Within PET-MAD-S 1.6 (machine-learned potential), an As substitutional on Ge in GeSi5 in C2/m, no. 12 (sublattice concentration 1/6) is found to have a substitutional energy of 0.07 eV.

A Si substitutional on In in HgInGaTe4 (mercury indium gallium telluride) in I-4, no. 82 (sublattice concentration 1/5) was studied in r2SCAN+rVV10 (remark: doubtful: it includes the strain energy of another functional's geometry), where its substitutional energy equals 1.71 eV.

Within MACE-MPA-0 (machine-learned potential), a Sn substitutional on Sb in antiperovskite Ca3NSb (sublattice concentration 1/7) is found to have a substitutional energy of 1.39 eV.

Pb substituting for Al in GaAlN2 in R3m (1 in 7) was studied in GGA-PBEsol, where its substitutional energy equals 5.92 eV.

Within GGA-PBE, a Mg substitutional on In in 3R-copper indium oxide (sublattice concentration 1/7) is found to have a substitutional energy of -1.86 eV.

Within SevenNet-l3i5 (machine-learned potential), a Se substitutional on As (site 4 of 4) in In2Al3As4Sb in Cm, no. 8 (sublattice concentration 1/12) is found to have a substitutional energy of -0.22 eV.

A Zn substitutional on Al (next to 3 Al and 11 Li) in Li-Al compound Li5Al4 in C2/m, no. 12 (sublattice concentration 1/32) was studied in LDA (remark: doubtful: it includes the strain energy of another functional's geometry), where its substitutional energy equals -0.04 eV.

Within LDA, a F substitutional on O (4-fold site) in SrNbO3 (strontium niobium oxide) in C2/m, no. 12 (sublattice concentration 1/18) is found to have a substitutional energy of 1.14 eV.